Computed values

Task: estimate the DFT-r2SCAN result for a hafnium substitutional on zirconium in ZrWN2 (P-6m2) (1 in 8) (remark: doubtful).
Answer: near-Fermi-level density of states (DOS, window half-width ≈ 0.4 eV) 0.365 states/eV per atom

Task: estimate the DFT-HSE06 result for the Y2RuNi(110) surface (Fm-3m) (9.5 Å film).
Answer: calculated E_gap 0.00 eV